According to PBEsol ΔSCF on r2SCAN+rVV10 geometries, an N atom (in C6H18HfN3; bonded to 2 C and Hf, and to Ta of the surface; one of 2 alike) of the adsorbed product of the step Hf(NMe2)4 → Hf(NMe2)3* + NMe2* on bare Ta(110) slab (adsorbed at an areal density of 0.81/nm²) (remark: its lab check passed, but had no case like this; the product may have lower forms) has a binding energy of the N 1s photoemission line (zero at the Fermi level, calibrated using one measured line) of 398.83 eV.